DFT results

formula; symmetry; system; observed; functional; remark; result
phi-Mn3Al10; -; Re substitutional on Mn (Re(Mn)), on 1 of 6 sublattice sites; -; AM05; -; "mean density of states in a window of roughly ±0.4 eV centred on EF 0.521 states/eV per atom; spin polarization near the Fermi level 8.80 %; total spin moment per cell 4.192 μ_B; maximum atom-resolved spin moment 1.195 μ_B"
As3 Ba4 Hg2 P1; #8; -; -; HSE06 hybrid DFT; -; calculated energy gap 0.67 eV
CrAlSe3; P21/m; sheet, 1 layer; -; HISS; -; magnetic moment per atom 0.60 μB per atom
Ga3AlSbAs3; Amm2; -; -; MACE-MPA-0 (machine-learned potential); -; average volume per atom 25.1 Å^3/atom
Ge1 Se2; #122; Cr substitutional on Ge (Cr(Ge)), on 1 of 10 sublattice sites; undoped Ge1 Se2 (amorphous, glass): optical gap 2.24 eV (approximate); sX-LDA; -; "calculated widest DOS gap near the Fermi level EF 0.649 eV; calculated electronic gap between occupied and empty levels 0.649 eV; total spin moment per cell 2 μ_B; maximum atom-resolved spin moment 3.539 μ_B"
Bi1 Br1 Se1; -; 2D sheet; -; HSE06 hybrid DFT; doubtful; ionization potential 6.74 eV
CuAsSe; Pnma; (100) surface, 11.6 Å film; -; HSE06 hybrid DFT; doubtful; calculated lowest direct band-gap energy E_dir 0.296 eV
Sc2IrAl; P4/mmm; -; -; GGA-PBEsol; -; calculated energy gap 0.00 eV